amorphous Al2O3 surface bearing 7.2 OH groups per nm², reaction C6H4N3* + H* → benzotriazole at a full inhibitor layer of benzotriazole (bound by benzotriazole + OH* → C6H4N3* + H2O; 3.6 per nm²), 1.11 nm² cell
functional: transition-state theory on ωB97M-V//r²SCAN+rVV10
remark: r2SCAN+rVV10 missed its lab check on layers' densities and losses; one patch of a glass that a learned potential made; other bonds change too; the slab has a lower form
log10 k_fwd (k_fwd in s⁻¹) at 250 °C: 12.5
lg(k_rev/s⁻¹), T = 250 °C: 10.6
E_a for desorption of the gaseous product (Arrhenius, 250 °C): 1.67 eV
log10 k_des (k_des in s⁻¹) for the gaseous product at 250 °C: 1.6